At the PBE level, GaIn2PSb2 (I-4m2) shows a ΔE_f of -0.14 eV per atom.